Simulation summary

- MgHg15Cd16O32 (C2/m, no. 12): r²SCANh net spin moment 0.00 μ_B/atom
- ScInTe3 (C2/m): r²SCAN+rVV10 net spin moment 0.00 μ_B/atom